Calculated properties

α-Al2O3 (R-3c), interstitial Fe, charge +3, spin 1/2, about Ci symmetry, nucleus: Al with 6 O at 1.80 to 1.97 Å and 1 Fe at 2.27 Å, 2.27 Å from the atom with the most spin, mean of 2 alike | r2SCAN on HSE06 geometries | quadrupole coupling eQVzz/h of ²⁷Al: -1.74 MHz | net spin on the atom (in its Voronoi cell): -0.002 electrons
wurtzite AlN (P63mc), B on Al's site next to a vacancy of Al, charge -2, spin 1/2, about C1 symmetry, nucleus: Al with 4 N at 1.87 to 1.92 Å, 4.29 Å from the atom with the most spin | HSE | quadrupole coupling eQVzz/h of ²⁷Al: 2.45 MHz | field-gradient asymmetry η: 0.60 | net spin on the atom (in its Voronoi cell): 0.010 electrons | net s spin on the atom (in its PAW sphere): 0.002 electrons | net p spin on the atom (in its PAW sphere): 0.005 electrons | net d spin on the atom (in its PAW sphere): 0.001 electrons